PBEsol (partly with r²SCAN force constants) + T-matrix and Boltzmann transport gives a lithium interstitial in beta-gallium oxide (defect charge +1, conc. 1E20 cm-3, w/o free-carrier scattering, directional avg.) (remark: the same calculation in r2SCAN missed its lab check on dopants that give free carriers; the defect's scattering is probably a little low) a κ_lat at 300 K with defect-induced IFC changes alone (defect mass set to zero) of 14.9 W/(m·K). HSE06 (partly with r²SCAN force constants) + T-matrix and Boltzmann transport gives silicon-site magnesium in 4H-silicon carbide (polytype 4H, cubic (k) Si site, charge state -2, direction-averaged, carrier scattering of phonons omitted) (remark: the same calculation in r2SCAN missed its lab check on dopants that give free carriers; the defect's scattering is probably a little low) a lattice thermal conductivity at 300 K for a defect concentration of 1 × 10¹⁷ cm⁻³ of 471 W/(m·K), a 300 K lattice thermal conductivity at a defect density of 1E18 cm-3 of 467 W/(m·K), a lattice heat conductivity for 1 × 10¹⁹ defects per cubic centimeter at 300 K of 437 W/(m·K), a lattice thermal conductivity (LTC) with 1 × 10^20 defects/cm^3 at T = 300 K of 320 W/(m·K) and a lattice thermal conductivity κ_L (300 K, 1e21 defects/cm³) of 160 W/(m·K). r²SCAN + T-matrix and Boltzmann transport gives nitrogen-site phosphorus in aluminum nitride (AlN) (defect charge +1, spin moment 1 μ_B, scattering by free carriers excluded, direction-averaged) (remark: this method missed its lab check on dopants that give free carriers; the defect's scattering is probably a little low; leaves out scattering by the defect's spin or reorientation) a lattice thermal conductivity at 300 K for a defect concentration of 1 × 10¹⁷ cm⁻³ of 342 W/(m·K), a 300 K lattice thermal conductivity at a defect density of 1E18 cm-3 of 325 W/(m·K), a lattice heat conductivity for 1 × 10¹⁹ defects per cubic centimeter at 300 K of 245 W/(m·K), a lattice thermal conductivity (LTC) with 1 × 10^20 defects/cm^3 at T = 300 K of 113 W/(m·K) and a lattice thermal conductivity κ_L (300 K, 1e21 defects/cm³) of 37.3 W/(m·K). PBEsol (partly with r²SCAN force constants) + T-matrix and Boltzmann transport gives gallium-site boron in indium gallium zinc oxide (ZnInGaO4) [R3m] (1 × 10²⁰ neutral defects per cm³, ordered configuration, averaged over crystal directions) (remark: the same calculation in r2SCAN missed its lab check; the real, disordered material conducts heat much less well) a lattice thermal conductivity (T = 300 K, boundary mean free path Λ_b = 20 nm) of 4.56 W/(m·K), a lattice thermal conductivity (T = 300 K, boundary mean free path Λ_b = 100 nm) of 7.76 W/(m·K) and a lattice thermal conductivity (T = 300 K, boundary mean free path Λ_b = 1000 nm) of 13.3 W/(m·K). PBEsol (partly with r²SCAN force constants) + T-matrix and Boltzmann transport gives fluorine at a substitutional site in cubic diamond (carbon) (charge state -1, 2 unpaired electrons, free-carrier scattering neglected, defect concentration 1 × 10²⁰ cm⁻³) (remark: the same calculation in r2SCAN missed its lab check on dopants that give free carriers; leaves out scattering by the defect's spin or reorientation; from a small supercell, whose images affect the defect strongly) a lattice thermal conductivity (T = 300 K, boundary mean free path Λ_b = 20 nm) of 63.1 W/(m·K), a lattice thermal conductivity (T = 300 K, boundary mean free path Λ_b = 100 nm) of 163 W/(m·K) and a lattice thermal conductivity (T = 300 K, boundary mean free path Λ_b = 1000 nm) of 306 W/(m·K). r²SCAN + T-matrix and Boltzmann transport gives nitrogen-site hydrogen in gallium nitride (GaN) (neutral, off-site H, vacancy–interstitial-like, defect concentration 1×10²⁰ cm⁻³, directionally averaged) (remark: this method missed its lab check) a lattice thermal conductivity κ_L at 300 K in the mass-only approximation for defect scattering of 236 W/(m·K) and a LTC at 300 K with the defect modelled solely by changes in interatomic force constants of 75.4 W/(m·K). HSE06 (partly with r²SCAN force constants) + T-matrix and Boltzmann transport predicts that an arsenic interstitial in germanium (Ge) (net charge -1 per defect, number density 1 x 10^20/cm^3, scattering by free charge carriers excluded) (remark: the same calculation in r2SCAN missed its lab check on dopants that give free carriers; from a small supercell, whose images affect the defect strongly) has a κ_lat at 300 K with defect-induced IFC changes alone (defect mass set to zero) of 33.6 W/(m·K). PBEsol (partly with r²SCAN force constants) + T-matrix and Boltzmann transport predicts that aluminum-site beryllium in α-alumina [R-3c] (off-site Be, q = +3, direction-averaged, carrier scattering not included) (remark: the same calculation in r2SCAN missed its lab check on dopants that give free carriers; the defect's scattering is probably a little low) has a lattice thermal conductivity at 300 K for a defect concentration of 1 × 10¹⁷ cm⁻³ of 36.4 W/(m·K), a 300 K lattice thermal conductivity at a defect density of 1E18 cm-3 of 36.3 W/(m·K), a lattice heat conductivity for 1 × 10¹⁹ defects per cubic centimeter at 300 K of 34.9 W/(m·K), a lattice thermal conductivity (LTC) with 1 × 10^20 defects/cm^3 at T = 300 K of 26.8 W/(m·K) and a lattice thermal conductivity κ_L (300 K, 1e21 defects/cm³) of 12.9 W/(m·K). PBEsol (partly with r²SCAN force constants) + T-matrix and Boltzmann transport predicts that nitrogen-site arsenic in beta-silicon nitride (N(6h) site, q = +2, off-site As resembling an interstitial-vacancy pair, phonon-electron scattering neglected, directionally averaged) (remark: the same calculation in r2SCAN missed its lab check on dopants that give free carriers; the defect's scattering is probably a little low; this method makes the pure crystal's conductivity far too high) has a lattice thermal conductivity at 300 K for a defect concentration of 1 × 10¹⁷ cm⁻³ of 162 W/(m·K), a 300 K lattice thermal conductivity at a defect density of 1E18 cm-3 of 153 W/(m·K), a lattice heat conductivity for 1 × 10¹⁹ defects per cubic centimeter at 300 K of 112 W/(m·K) and a lattice thermal conductivity (LTC) with 1 × 10^20 defects/cm^3 at T = 300 K of 47.7 W/(m·K). PBEsol (partly with r²SCAN force constants) + T-matrix and Boltzmann transport predicts that Ta on In's site in bixbyite In2O3 [Ia-3] (C2-symmetric In site, charge +2, no free-carrier scattering, 1e20 defects/cm³) (remark: the same calculation in r2SCAN missed its lab check on dopants that give free carriers) has a lattice thermal conductivity κ_L at 300 K in the mass-only approximation for defect scattering of 12.2 W/(m·K). PBEsol (partly with r²SCAN force constants) + T-matrix and Boltzmann transport gives a platinum interstitial in silicon (Si) (neutral charge state, defect density 1×10²⁰ cm⁻³) (remark: the same calculation in r2SCAN missed its lab check; from a small supercell, whose images affect the defect strongly; rough, as an atom is too loosely held to be harmonic; rough, as it relaxed to another structure than r2SCAN's; that move may be an artifact of one k-point; rough, as its distortion may be an artifact of one k-point) a lattice thermal conductivity (T = 300 K, boundary mean free path Λ_b = 20 nm) of 10.7 W/(m·K), a lattice thermal conductivity (T = 300 K, boundary mean free path Λ_b = 100 nm) of 18.1 W/(m·K) and a lattice thermal conductivity (T = 300 K, boundary mean free path Λ_b = 1000 nm) of 24.0 W/(m·K). HSE06 (partly with r²SCAN force constants) + T-matrix and Boltzmann transport gives hafnium-site vanadium in monoclinic hafnium oxide (defects of charge +1 at 1 x 10^20 /cm^3, no scattering by free electrons or holes, axis convention c > b > a) (remark: the same calculation in r2SCAN missed its lab check on dopants that give free carriers; the defect's scattering is probably a little low; the host's anharmonic force constants fit less well than usual) an a-axis phonon thermal conductivity at 300 K of 9.84 W/(m·K), a lattice thermal conductivity along the b axis at 300 K of 10.4 W/(m·K) and a lattice thermal conductivity κ_L along c* at 300 K of 8.72 W/(m·K).